Task: estimate the r2SCAN+rVV10 with PBEsol's Born charges and ε∞ result for rock-salt MgO with 1 Be for Mg in 16 formula units (stress-free, space group R3m, pseudocubic axes a ≤ b ≤ c, single domain at 0 K and fixed strain) (remark: this method missed its lab check; r2SCAN+rVV10 misses the rise in permittivity seen in real (Be,Mg)O films).
Answer: mean static relative permittivity 9.80, static dielectric constant along a 9.80, total (electronic + ionic) dielectric constant along b 9.80 and ε_c(0) 9.80